a-InGaZnO4, Zn atom (bonded to 5 O; to 4 O without the defect; 3.52 Å from the defect) at an O vacancy (charge +2; the missing O was bonded to 1 Ga and 3 Zn; nearest metals Zn at 2.1 Å, Zn at 2.1 Å, Ga at 2.1 Å, Zn at 2.3 Å and Ga at 3.1 Å)
functional: r2SCAN meta-GGA
remark: not checked against measurements; a learned potential made the glass; without the cell's charged background, about 0.2 eV higher per unit of positive charge; with the core hole its sign may differ
initial-state Zn 1s core-level shift (CLS) from the mean Zn binding energy in the defect-free film: 0.10 eV
initial-state zinc 1s core-electron binding energy minus that of the same atom without the defect: 0.24 eV

amorphous In-Ga-Zn oxide (In:Ga:Zn = 3:1:2), Zn atom (bonded to 5 O; 3.27 Å from the defect) at interstitial H (charge -1; as a hydroxyl; nearest metals Zn at 2.3 Å, Zn at 2.5 Å, In at 2.8 Å, In at 2.8 Å and Zn at 2.9 Å)
functional: r2SCAN meta-GGA
remark: not checked against measurements; a learned potential made the glass; it may ionize in a larger cell; metals trap two of the electrons, and in HSE06 such forms are almost never as stable as charge +1; without the cell's charged background, about 0.2 eV higher per unit of positive charge; with the core hole its sign may differ
initial-state Zn 1s core-level shift (CLS) from the mean Zn binding energy in the defect-free film: 0.21 eV
initial-state zinc 1s core-electron binding energy minus that of the same atom without the defect: 0.14 eV

In-Ga-Zn oxide (amorphous, 5:1:3 metal atomic ratio), Zn atom (with a share of the trapped electrons; neighbours O at 2.03, 2.03 and 2.07 Å; nearest metal In at 2.62 Å; 2.39 Å from the defect) at interstitial H (charge -1; as a hydroxyl; nearest metals Zn at 2.4 Å, In at 2.6 Å, Zn at 2.6 Å, In at 2.7 Å and Zn at 2.9 Å)
functional: r2SCAN meta-GGA
remark: not checked against measurements; a learned potential made the glass; it may ionize in a larger cell; metals trap two of the electrons, and in HSE06 such forms are almost never as stable as charge +1; includes a lasting rearrangement of the glass; without the cell's charged background, about 0.2 eV higher per unit of positive charge; with the core hole its sign may differ
initial-state Zn 1s core-level shift (CLS) from the mean Zn binding energy in the defect-free film: 0.72 eV
initial-state zinc 1s core-electron binding energy minus that of the same atom without the defect: 0.74 eV

In-Ga-Zn oxide (amorphous, 4:2:3 metal atomic ratio), Zn atom (bonded to 5 O; to 4 O without the defect; 2.36 Å from the defect) at interstitial H (charge -1; as a hydroxyl; nearest metals Zn at 2.4 Å, Zn at 2.4 Å, Ga at 2.5 Å, Zn at 2.6 Å and Ga at 2.8 Å)
functional: r2SCAN meta-GGA
remark: not checked against measurements; a learned potential made the glass; it may ionize in a larger cell; metals trap two of the electrons, and in HSE06 such forms are almost never as stable as charge +1; without the cell's charged background, about 0.2 eV higher per unit of positive charge; with the core hole its sign may differ
initial-state Zn 1s core-level shift (CLS) from the mean Zn binding energy in the defect-free film: -0.17 eV
initial-state zinc 1s core-electron binding energy minus that of the same atom without the defect: 0.23 eV

In-Ga-Zn oxide (amorphous, 1:1:4 metal atomic ratio), Zn atom (bonded to 4 O; 3.33 Å from the defect) at interstitial H (charge +1; as a hydroxyl; nearest metals Ga at 2.5 Å, Zn at 2.5 Å, Zn at 2.5 Å, Zn at 2.6 Å and Zn at 2.9 Å)
functional: r2SCAN meta-GGA
remark: not checked against measurements; a learned potential made the glass; without the cell's charged background, about 0.2 eV higher per unit of positive charge; with the core hole its sign may differ
initial-state Zn 1s core-level shift (CLS) from the mean Zn binding energy in the defect-free film: 0.01 eV
initial-state zinc 1s core-electron binding energy minus that of the same atom without the defect: 0.04 eV

amorphous In-Ga-Zn oxide (In:Ga:Zn = 1:3:6), Zn atom (bonded to 4 O; 2.70 Å from the defect) at interstitial H (charge +1; as a hydroxyl; nearest metals Zn at 2.5 Å, Zn at 2.7 Å, In at 2.7 Å, Zn at 2.7 Å and Ga at 2.8 Å)
functional: r2SCAN meta-GGA
remark: not checked against measurements; a learned potential made the glass; includes a lasting rearrangement of the glass; without the cell's charged background, about 0.2 eV higher per unit of positive charge; with the core hole its sign may differ
initial-state Zn 1s core-level shift (CLS) from the mean Zn binding energy in the defect-free film: 0.04 eV
initial-state zinc 1s core-electron binding energy minus that of the same atom without the defect: -0.10 eV

In-Ga-Zn oxide (amorphous, 1:1:2 metal atomic ratio), Zn atom (bonded to 4 O; 2.59 Å from the defect) (the lower in shift of 2 such) at interstitial H (charge -1; as a hydroxyl; nearest metals Zn at 2.6 Å, Zn at 2.6 Å, Ga at 2.6 Å, Ga at 2.6 Å and In at 2.9 Å)
functional: r2SCAN meta-GGA
remark: not checked against measurements; a learned potential made the glass; metals trap two of the electrons, and in HSE06 such forms are almost never as stable as charge +1; includes a lasting rearrangement of the glass; without the cell's charged background, about 0.2 eV higher per unit of positive charge; with the core hole its sign may differ
initial-state Zn 1s core-level shift (CLS) from the mean Zn binding energy in the defect-free film: 0.00 eV
initial-state zinc 1s core-electron binding energy minus that of the same atom without the defect: 0.10 eV

a-InZnO (In:Zn = 1:5), Zn atom (bonded to 4 O; 3.07 Å from the defect) at an O vacancy holding one H (charge +1; as H on metal; the missing O was bonded to 1 In and 3 Zn; nearest metals Zn at 1.9 Å, Zn at 2.0 Å, In at 2.4 Å, Zn at 2.8 Å and Zn at 3.1 Å)
functional: r2SCAN meta-GGA
remark: not checked against measurements; a learned potential made the glass; without the cell's charged background, about 0.2 eV higher per unit of positive charge; with the core hole its sign may differ
initial-state Zn 1s core-level shift (CLS) from the mean Zn binding energy in the defect-free film: 0.15 eV
initial-state zinc 1s core-electron binding energy minus that of the same atom without the defect: 0.00 eV

a-InZnO (In:Zn = 1:1), Zn atom (bonded to 4 O; 3.87 Å from the defect) at an O vacancy (charge 0; the missing O was bonded to 3 In and 1 Zn; nearest metals Zn at 1.9 Å, In at 2.1 Å, In at 2.2 Å, In at 2.7 Å and Zn at 3.3 Å)
functional: r2SCAN meta-GGA
remark: not checked against measurements; a learned potential made the glass; the structure isn't a minimum in HSE06; it may ionize in a larger cell; with the core hole its sign may differ
initial-state Zn 1s core-level shift (CLS) from the mean Zn binding energy in the defect-free film: -0.19 eV
initial-state zinc 1s core-electron binding energy minus that of the same atom without the defect: 0.08 eV

In-Ga-Zn oxide (amorphous, 1:3:2 metal atomic ratio), Zn atom (neighbours O at 1.84, 1.89 and 1.95 Å; nearest metal Ga at 2.91 Å; 2.4 Å from the defect) at an O vacancy (charge +2; the missing O was bonded to 1 Ga and 2 Zn; nearest metals Zn at 2.4 Å, Zn at 2.6 Å, Ga at 2.8 Å, Ga at 3.4 Å and Ga at 3.4 Å)
functional: r2SCAN meta-GGA
remark: not checked against measurements; a learned potential made the glass; without the cell's charged background, about 0.2 eV higher per unit of positive charge; with the core hole its sign may differ
initial-state Zn 1s core-level shift (CLS) from the mean Zn binding energy in the defect-free film: 0.59 eV
initial-state zinc 1s core-electron binding energy minus that of the same atom without the defect: 0.70 eV

a-GaZnO (Ga:Zn = 1:5), Zn atom (with a share of the trapped electrons; neighbours O at 1.88, 1.99 and 2.09 Å; nearest metal Zn at 2.49 Å; 1.83 Å from the defect) at an O vacancy (charge 0; the missing O was bonded to 1 Ga and 3 Zn; nearest metals Zn at 1.3 Å, Zn at 1.6 Å, Zn at 1.8 Å, Ga at 2.3 Å and Zn at 3.3 Å)
functional: r2SCAN meta-GGA
remark: not checked against measurements; a learned potential made the glass; with the core hole its sign may differ
initial-state Zn 1s core-level shift (CLS) from the mean Zn binding energy in the defect-free film: 0.42 eV
initial-state zinc 1s core-electron binding energy minus that of the same atom without the defect: 1.02 eV

amorphous In-Ga-Zn oxide (In:Ga:Zn = 3:2:1), Zn atom (neighbours O at 1.98, 2.06, 2.09 and 2.19 Å; H at 1.81 Å; nearest metal In at 3.15 Å; 1.81 Å from the defect) at interstitial H (charge -1; as H on metal; nearest metals Zn at 1.8 Å, In at 1.9 Å, Ga at 2.9 Å, Zn at 3.1 Å and In at 3.1 Å)
functional: r2SCAN meta-GGA
remark: not checked against measurements; a learned potential made the glass; usually not the lowest form at this charge; without the cell's charged background, about 0.2 eV higher per unit of positive charge; with the core hole its sign may differ
initial-state Zn 1s core-level shift (CLS) from the mean Zn binding energy in the defect-free film: 0.13 eV
initial-state zinc 1s core-electron binding energy minus that of the same atom without the defect: 0.08 eV